Computed values

ωB97M-V//PBE0-D3(BJ) predicts that the gas-phase reaction SiH3OCH(CH2N(CH3)2)(CH3) → CH3N(CH2)CH3 + SiH3OCHCH3 (remark: not checked against measurements) has a ΔH_rxn at 298 K of 333.5 kJ/mol.

r2SCAN on HSE06 geometries predicts that F_O in monoclinic hafnium(IV) oxide (space group P2₁/c) (charge 0, spin 1/2, on the O site with 3 Hf at a mean 2.08 Å, about C1 symmetry, nucleus: Hf with 7 O at 2.05 to 2.24 Å, 3.38 Å from the atom with the most spin) (remark: hardly checked against measurements for such a metal; the orbital term is left out, and may be large; the isotropic part lacks core polarization) has an A_iso(¹⁷⁷Hf) of 14.3 MHz and a ¹⁷⁷Hf dipolar HFC A_dip (A∥ = A_iso + 2A_dip) of -0.96 MHz.

r2SCAN-D4//ωB97X-D3(BJ) gives the gas-phase ion-pair formation e⁻ + GeMeBr2 → GeBr2⁻ + CH3⁺ + e⁻ (remark: not checked against measurements) a thermodynamic energy threshold E_thr at 0 K of 9.74 eV.

ωB97M-V//ωB97X-D3(BJ) predicts that gaseous W(O)H (name: hydridooxotungsten) has a lowest-energy spin multiplicity of 4.

RPBE gives Ru (elemental ruthenium) (space group P6₃/mmc) (under a constant hydrostatic tension of 2 GPa, in shear on (0001) along [1-100], other stresses relaxed, stress and strain counted from the hydrostatic state) a τ_true(γ = 17.5%) of 8.39 GPa.

r2SCAN-D4//ωB97X-D3(BJ) gives the gas-phase dissociation BeBr2 → BeBr + Br (remark: not checked against measurements) a bond dissociation energy (BDE) at 0 K of 4.74 eV.

transition-state theory on rev-vdW-DF2//r2SCAN+rVV10 predicts that the reaction BuSH → SBu* + H* (by S-H scission, opening one of the surface's Si-Ge bonds; BuSH = butanethiol) on dimerized (100) face of Si₀.₅Ge₀.₅ (2×1 reconstruction, every dimer atom singly H-terminated) (1.22 nm² cell, gas at 10 Pa) (remark: this method missed its lab check on sticking probabilities; a higher saddle may lie on the way; one random arrangement of the alloy; the saddle covers only part of the step) has an Arrhenius activation energy Ea with the adsorbed state as initial state, T = 250 °C of 1.02 eV, a log10 of the first-order rate constant for reaction of the adsorbed species, in s⁻¹, at 250 °C of 1.7, a common logarithm of the rate coefficient for the reverse process (per second) at 250 °C of -0.3 and a log10 of the one-way (forward) rate per site in s⁻¹ at 250 °C, with no reverse reaction of -7.9.

r2SCAN+rVV10 gives the etch step (*Ge)2(*SiCl)SiCl + HCl(g) → (*Ge)(*SiCl)SiCl2 + *GeH (HCl breaking the Si-Ge back bond; Ge in place of two of the site's Si neighbours) on Cl/Si(100)-(2×1) with Cl-Si-Si-Cl dimers (1.18 nm² cell) a ZPE correction to the activation energy from the adsorbed state of -0.05 eV, a transition-state ZPVE relative to that of the separated reactants of -0.03 eV, a ZPE correction to E_ads (before reaction) of 0.02 eV and a zero-point energy difference, product minus isolated reactants of 0.05 eV.